{"compound": "monoclinic WPt2Ni2", "space_group": "C2/m", "system": "neutral missing Ni atom (v_Ni), 30-atom supercell, referenced to the pure elements", "method": "BEEF-vdW", "remark": "doubtful: it includes the strain energy of another functional's geometry", "formation energy [eV]": 1.42}
{"compound": "(11-20) trigonal Co2AgAl surface", "space_group": "P3m1", "system": "6.7 Å thick layer", "method": "r2SCAN+rVV10", "N(E) within ~0.2 eV of EF [states/eV per atom]": 0.517, "spin polarization P close to the Fermi level [%]": -45.50, "maximum local spin moment [Bohr magnetons]": 2.147}
{"compound": "orthorhombic Hg3Zn3S4Se2", "space_group": "Pmm2", "system": "S-site Sb (Sb_S) (site 1 of 4), 1-in-8 replacement", "method": "r2SCAN meta-GGA", "lattice constant a [Å]": 4.045, "length of lattice vector b [Å]": 4.074, "lattice constant c [Å]": 17.73, "average distance from the impurity site to the 4 nearest atoms [Å]": 2.578, "volume change per atom [%]": 3.070}
{"compound": "AlB2-type yttrium disilicide", "system": "Si-site Na (Na_Si), 4.17% Na-doped", "method": "HSE06 hybrid DFT", "N(E) within ~0.4 eV of EF [states/eV per atom]": 0.402}
{"compound": "orthorhombic calcium zirconium trioxide (CaZrO3)", "space_group": "Cmcm", "system": "(010) surface plane, 5.2 Å thick layer", "method": "HSE06 hybrid DFT", "calculated bandgap [eV]": 2.77}
{"compound": "rhombohedral HfZrCS", "space_group": "R3m", "system": "neutral Zr on the Hf site (Zr_Hf), 28-atom host supercell", "method": "HSE06 hybrid DFT", "remark": "doubtful", "N(E) within ~0.4 eV of EF [states/eV per atom]": 0.139}
{"compound": "AgBrCl", "system": "free-standing 2D crystal", "method": "HSE06 hybrid DFT", "N(E) within ~0.4 eV of EF [states/eV per atom]": 0.705}
{"compound": "Mg3HfIn4", "space_group": "C2/m", "system": "Zn substituting for In, 1 in 16", "method": "r2SCAN meta-GGA", "substitution energy E_sub [eV]": 0.10}
{"compound": "monoclinic Zr4CuN2", "space_group": "P21/m", "system": "neutral missing Zr atom (v_Zr) (4-fold site), 28-atom supercell, referenced to the pure elements", "method": "DFT (PBEsol)", "formation energy [eV]": 4.87}
{"compound": "FePt6Cu", "space_group": "Fm-3m", "system": "neutral Fe-on-Cu antisite, 32-atom cell", "method": "r2SCAN meta-GGA", "remark": "not the ground state", "N(E) within ~0.4 eV of EF [states/eV per atom]": 0.764, "spin polarization P close to the Fermi level [%]": -10.48, "maximum local spin moment [Bohr magnetons]": 3.595}
{"compound": "Bi2Sb2S3Se3", "space_group": "Pmc21", "system": "sheet, 2 layers", "method": "r2SCAN+D3(BJ)+SOC", "average electron effective mass [m_e]": 0.38}
{"compound": "CaLaPd4Ge2", "space_group": "P-6m2", "system": "Sn substituting for Ge, 1 in 8", "method": "HSE06 hybrid DFT", "substitution energy E_sub [eV]": -0.09}
{"compound": "rhombohedral Ca2Pt3Cu", "space_group": "R-3m", "system": "neutral missing Ca atom (v_Ca), 24-atom host supercell", "method": "TM", "N(E) within ~0.4 eV of EF [states/eV per atom]": 0.491}
{"compound": "(110) tetragonal MgY2Au surface", "space_group": "P4/mmm", "system": "10.4 Å thick layer", "method": "mBEEF", "remark": "doubtful: it includes the strain energy of another functional's geometry", "E_surf [J/m²]": 1.03}
{"compound": "(10-10) hexagonal LuCuIn surface", "space_group": "P-62m", "system": "12.6 Å thick layer", "method": "MACE-MPA-0 (machine-learned potential)", "E_surf [J/m²]": 1.13}
{"compound": "trigonal Na6OTe2", "space_group": "P-3m1", "system": "neutral missing Na atom (v_Na), 27-atom supercell, referenced to the pure elements", "method": "HSE06 hybrid DFT", "remark": "doubtful: it includes the strain energy of another functional's geometry", "formation energy [eV]": 2.67}